First-principles data

- ordered Sc0.875Al0.125N (Cmmm): DFT-PBEsol arithmetic mean of the Voigt and Reuss shear moduli 162.4 GPa, polycrystalline Young's modulus (Hill) 389.5 GPa, VRH Poisson's ratio 0.199, polycrystalline P-wave velocity 9.971 km s⁻¹, polycrystalline shear wave velocity 6.110 km s⁻¹, ΘD (elastic) 907.8 K
- ordered GaP0.2As0.8 (R3m): PET-OMAD-S+D3(BJ) (machine-learned potential) arithmetic mean of the Voigt and Reuss shear moduli 39.03 GPa, polycrystalline Young's modulus (Hill) 99.41 GPa, stiffness matrix element C11 134.3 GPa, stiffness matrix element C12 47.39 GPa, stiffness matrix element C13 37.99 GPa, stiffness matrix element C33 142.7 GPa
- GeIrTi (F-43m): PET-OMAD-S (machine-learned potential) arithmetic mean of the Voigt and Reuss shear moduli 25.24 GPa, polycrystalline Young's modulus (Hill) 72.03 GPa, stiffness matrix element C11 194.7 GPa, stiffness matrix element C12 148.7 GPa, stiffness matrix element C44 26.85 GPa, highest Gamma-point phonon wavenumber of the calculated cell 266.5 cm^-1
- Mo2N4RuTi (P-3m1): SevenNet-0 (machine-learned potential) (remark: doubtful: the cell is unstable against strain in DFT) arithmetic mean of the Voigt and Reuss shear moduli 78.46 GPa, polycrystalline Young's modulus (Hill) 219.4 GPa, stiffness matrix element C11 488.1 GPa, stiffness matrix element C12 294.5 GPa, stiffness matrix element C13 247.9 GPa, stiffness matrix element C33 710.7 GPa
- ZrTa2MoSi2 (Cm): MACE-MPA-0 (machine-learned potential) arithmetic mean of the Voigt and Reuss shear moduli 99.98 GPa, polycrystalline Young's modulus (Hill) 259.0 GPa, VRH Poisson's ratio 0.295, polycrystalline P-wave velocity 5.780 km s⁻¹, polycrystalline shear wave velocity 3.115 km s⁻¹, ΘD (elastic) 408.7 K
- Pb5SeTe4 (C2/m): DFT-PBEsol arithmetic mean of the Voigt and Reuss shear moduli 27.42 GPa, polycrystalline Young's modulus (Hill) 68.69 GPa, VRH Poisson's ratio 0.253, polycrystalline P-wave velocity 3.150 km s⁻¹, polycrystalline shear wave velocity 1.813 km s⁻¹
- Si6VW2 (Fmmm): PET-OMAD-S (machine-learned potential) arithmetic mean of the Voigt and Reuss shear moduli 159.0 GPa, polycrystalline Young's modulus (Hill) 378.0 GPa, VRH Poisson's ratio 0.189, polycrystalline P-wave velocity 7.083 km s⁻¹, polycrystalline shear wave velocity 4.388 km s⁻¹, ΘD (elastic) 610.8 K
- AsMo3P2 (P-6m2): PET-OMat-S (machine-learned potential) arithmetic mean of the Voigt and Reuss shear moduli 127.5 GPa, polycrystalline Young's modulus (Hill) 315.0 GPa, stiffness matrix element C11 304.9 GPa, stiffness matrix element C12 90.69 GPa, stiffness matrix element C13 152.2 GPa, stiffness matrix element C33 447.8 GPa